DFT results

r2SCAN meta-GGA predicts that CoRhAl₂ [P4/mmm] has a shear modulus of 125 GPa, an elastic modulus (E) of 310 GPa, a transverse contraction ratio of 0.24, a density ρ of 7.27 g/cm3, a bulk modulus (K) of 199 GPa and a universal anisotropy factor AU of 0.09.

r2SCAN meta-GGA gives Mg₂Zr₂Rh₃ [R3̄m] a shear modulus of 44.4 GPa, an elastic modulus (E) of 118 GPa, a transverse contraction ratio of 0.32, a density ρ of 6.99 g/cm3, a bulk modulus (K) of 110 GPa and a universal anisotropy factor AU of 0.98.

r2SCAN+rVV10 predicts that C₁₂H₁₂Br₂CdN₂O₂ [P1̄] has a shear modulus of 11.3 GPa, an elastic modulus (E) of 28.9 GPa, a transverse contraction ratio of 0.28, a density ρ of 2.59 g/cm3, a bulk modulus (K) of 19.6 GPa and a universal anisotropy factor AU of 2.9.

r2SCAN meta-GGA predicts that La2MgZn3 [P-3m1] has a shear modulus of 23.8 GPa, an elastic modulus (E) of 61.6 GPa, a transverse contraction ratio of 0.30, a density ρ of 5.80 g/cm3, a bulk modulus (K) of 49.9 GPa and a universal anisotropy factor AU of 0.24.

r2SCAN meta-GGA gives Y₂IrO₆ [P4₂/mnm] a shear modulus of 61.2 GPa, an elastic modulus (E) of 164 GPa, a transverse contraction ratio of 0.34, a density ρ of 6.38 g/cm3, a bulk modulus (K) of 167 GPa and a universal anisotropy factor AU of 2.2.

r2SCAN meta-GGA gives Zr₂V₃Si₄ [P2₁/c] a shear modulus of 123 GPa, an elastic modulus (E) of 299 GPa, a transverse contraction ratio of 0.22, a density ρ of 5.55 g/cm3, a bulk modulus (K) of 176 GPa and a universal anisotropy factor AU of 0.10.

r2SCAN+rVV10 gives HgSnS [P3m1] a shear modulus of 5.5 GPa, an elastic modulus (E) of 15.2 GPa, a transverse contraction ratio of 0.38, a density ρ of 6.76 g/cm3, a bulk modulus (K) of 18.7 GPa and a universal anisotropy factor AU of 7.5.

r2SCAN+rVV10 predicts that As₂Te₃O₁₁ [P1̄] has a shear modulus of 20.8 GPa, an elastic modulus (E) of 52.7 GPa, a transverse contraction ratio of 0.27, a density ρ of 5.07 g/cm3, a bulk modulus (K) of 31.3 GPa and a universal anisotropy factor AU of 4.8.

r2SCAN meta-GGA predicts that BaCaMgAl [F4̄3m] has a shear modulus of 16.1 GPa, an elastic modulus (E) of 40.1 GPa, a transverse contraction ratio of 0.24, a density ρ of 2.87 g/cm3, a bulk modulus (K) of 25.8 GPa and a universal anisotropy factor AU of 2.1.

r2SCAN meta-GGA predicts that RhSi4 [P3121] has a shear modulus of 68.0 GPa, an elastic modulus (E) of 175 GPa, a transverse contraction ratio of 0.29, a density ρ of 4.70 g/cm3, a bulk modulus (K) of 139 GPa and a universal anisotropy factor AU of 0.21.

r2SCAN meta-GGA gives HfGa₂ [I4₁/amd] a shear modulus of 71.8 GPa, an elastic modulus (E) of 178 GPa, a transverse contraction ratio of 0.24, a density ρ of 10.2 g/cm3, a bulk modulus (K) of 115 GPa and a universal anisotropy factor AU of 0.08.

r2SCAN+rVV10 predicts that C₁₆H₁₂O₂ [P2₁] has a shear modulus of 5.3 GPa, an elastic modulus (E) of 14.1 GPa, a transverse contraction ratio of 0.32, a density ρ of 1.39 g/cm3, a bulk modulus (K) of 12.4 GPa and a universal anisotropy factor AU of 2.0.

r2SCAN+U+rVV10 predicts that Ni(BF₄)₂ [C2/c] has a shear modulus of 9.8 GPa, an elastic modulus (E) of 24.0 GPa, a transverse contraction ratio of 0.22, a density ρ of 3.03 g/cm3, a bulk modulus (K) of 11.2 GPa and a universal anisotropy factor AU of 2.9.

r2SCAN+rVV10 predicts that Al₂Se₂S [I4₁md] has a shear modulus of 15.2 GPa, an elastic modulus (E) of 39.4 GPa, a transverse contraction ratio of 0.29, a density ρ of 3.02 g/cm3, a bulk modulus (K) of 30.4 GPa and a universal anisotropy factor AU of 5.7.

r2SCAN meta-GGA predicts that TiCoRhGe [F4̄3m] has a shear modulus of 71.0 GPa, an elastic modulus (E) of 190 GPa, a transverse contraction ratio of 0.34, a density ρ of 8.72 g/cm3, a bulk modulus (K) of 200 GPa and a universal anisotropy factor AU of 1.5.

r2SCAN meta-GGA predicts that Re₆P₁₃ [R3̄] has a shear modulus of 112 GPa, an elastic modulus (E) of 280 GPa, a transverse contraction ratio of 0.25, a density ρ of 8.49 g/cm3, a bulk modulus (K) of 185 GPa and a universal anisotropy factor AU of 0.45.